First-principles data

According to r²SCAN+rVV10, Th3Bi2O7Se2 [P-3m1] has an E_form of -2.98 eV atom⁻¹. At the r2SCAN meta-GGA level, lanthanum cobalt manganese oxide (La2CoMnO6) [Pmma] shows an E_form of -2.80 eV atom⁻¹. At the r2SCAN meta-GGA level, TiHfN2Cl2 [Pmm2] shows an optical dielectric constant calculated with r2SCAN of 6.06. According to r2SCAN meta-GGA, ZrNH [R-3m] has an E_form of -1.24 eV atom⁻¹. At the r²SCAN+U level, MgTiO3 [R32] shows a volumetric mass density of 3.91 g/cm^3. As measured, MgTiO3 (geikielite, R-3) has a density of 3.976 g/cm³ (single crystal, natural mineral, may contain a little Fe, specific gravity). At the r²SCAN+U level, NiZnF5 [C2] shows a volumetric mass density of 4.70 g/cm^3 and a ΔE vs. competing phases of 46 meV atom⁻¹. At the DFT (PBE) level, BeNiSi [F-43m] shows a theoretical bandgap energy of 0.00 eV. At the r2SCAN meta-GGA level, SnAuLa [P-6m2] (no spin) shows an E_form of -0.91 eV atom⁻¹. At the r2SCAN meta-GGA level, MgSnP2 [P41212] shows an E_form of -0.35 eV atom⁻¹. According to r2SCAN meta-GGA, SrLa2Nb2O9 [R32] has a theoretical bandgap energy of 3.52 eV. According to r²SCAN+rVV10, PbSCNCl [Pnma] has a bulk modulus of 36 GPa. According to r2SCAN meta-GGA, PbGeS3 [P21/c] has a cell volume per atom of 27.2 Å3/atom. At the r²SCAN+U level, TcCoSr2O6 [P-1] shows an E_form of -2.33 eV atom⁻¹. According to r²SCAN+U, TcNiAc2O6 [P21] has a theoretical lowest direct bandgap of 0.85 eV. At the r²SCAN+U level, MnNi6O7 [C2/m] shows a net spin moment of 0.00 μB/atom. According to DFT (PBE), BaI2 [Pnma] has a volumetric mass density of 4.26 g/cm^3 and an E_coh of 3.34 eV atom⁻¹. In experiments on BaI2 (C23, Pnma), the density is 5.15 g/cm³. According to r2SCAN meta-GGA, Mn3NaO4 [C2/m] has a largest atom-resolved magnetic moment of 3.97 μ_B, a μ_0M of 0.00 T, an absolute spin polarisation at the Fermi level of 0.0 % and a FM stabilisation energy against the most favourable competing order of -58 meV per magnetic atom. According to HSE06 hybrid DFT, LaSr3P3 [Cc] has a theoretical lowest direct bandgap of 1.78 eV. At the r²SCAN+U+rVV10 level, MoRb2I2Cl4 [I4/mmm] shows a cell volume per atom of 32.4 Å3/atom. According to DD-RSH-CAM with spin-orbit coupling, RbHSe [P4/nmm] has an offset of the lowest direct gap above the band gap calculated with DD-RSH-CAM of 0.22 eV. According to r2SCAN meta-GGA, Ni2YGe3 [I4/mmm] has a volumetric mass density of 7.18 g/cm^3, a ΔE vs. competing phases of 12 meV atom⁻¹, an E_coh of 4.76 eV atom⁻¹ and an electronic DOS g(E_F) of 0.48 per eV per atom. At the r²SCAN+rVV10 level, AuCuBr4 [P-1] shows a volumetric mass density of 5.80 g/cm^3, a ΔE vs. competing phases of 12 meV atom⁻¹ and an E_coh of 2.59 eV atom⁻¹. At the r2SCAN meta-GGA level, LiNaGeO3 [P21] shows a net spin moment of 0.00 μB/atom. At the r²SCAN+rVV10 level, Mn2Cs2O3N [R3] shows an E_form of -1.55 eV atom⁻¹. According to the Bethe-Salpeter equation (on r²SCAN's bands), KH4Cl5 [I41md] (gap: HSE06) has a Bethe-Salpeter binding energy E_b of the first singlet exciton of 2.118 eV, an energy offset ΔE of the lowest optically bright exciton from the lowest singlet state of 197 meV and an exciton singlet–triplet splitting of 724.4 meV. At the r²SCAN+rVV10 level, Ra2Bi4O7I2 [P1] shows a theoretical lowest direct bandgap of 3.05 eV. According to r2SCAN meta-GGA, Zr5Ge3 [P63/mcm] has a cell volume per atom of 19.9 Å3/atom. According to DFT (PBE), InKTe2 [I-42d] has a theoretical lowest direct bandgap of 1.23 eV. At the r²SCAN+rVV10 level, Sn2Ge5Te2I10 [P-3m1] shows a theoretical bandgap energy of 0.50 eV. According to r2SCAN meta-GGA, Cs2Cu2TiSe4 [P42/mcm] has a volumetric mass density of 5.05 g/cm^3, a ΔE vs. competing phases of -54 meV atom⁻¹ and an E_coh of 3.80 eV atom⁻¹. According to r²SCAN0, rock-salt CsF [Fm-3m] has a theoretical bandgap energy of 8.46 eV. In experiments on it, the band gap is 9.8 eV (single crystal, direct). At the r2SCAN meta-GGA level, GaRh3Ce2 [R-3m] shows a cell volume per atom of 18.1 Å3/atom.